We ran DFT (PBEsol) on the neutral point defect Ga_Pt in tetragonal BaPtGa3 [I4mm] (25-atom host supercell, chemical potentials taken from the elemental phases) and found that its defect formation enthalpy ΔHf is 0.83 eV.

We ran DFT (PBEsol) on a neutral Sb vacancy in BaAuSb [P63/mmc] (24-atom cell, from the pure elements) and found that its defect formation enthalpy ΔHf is 2.64 eV.